{"compound": "bare m-HfO2(001) + 11.4 HF(ads)/nm² in a rearranged geometry", "system": "removal of one surface atom as HfF4(g), 1.05 nm² surface cell", "method": "HSE06//r2SCAN+rVV10", "remark": "not checked against measurements; a rebuilt layer, which a real surface needn't reach; an upper bound", "removal energy (at the easiest site found, with any ligands taken from the surface) [eV]": 3.18}
{"compound": "amorphous In-Ga-Zn oxide (In:Ga:Zn = 1:1:4)", "system": "O atom (bonded to 1 Ga and 3 Zn; 3.69 Å from the defect) at an O vacancy (charge 0; the missing O was bonded to 1 In, 1 Ga and 1 Zn; nearest metals In at 1.9 Å, Zn at 2.0 Å, Ga at 2.0 Å, Zn at 3.2 Å and Zn at 3.3 Å)", "method": "LAK on r2SCAN geometries", "remark": "such values missed their lab check; a learned potential made the glass; it may ionize in a larger cell; the sign means little, as η is near 1", "quadrupole coupling C_Q of ¹⁷O [MHz]": -2.08}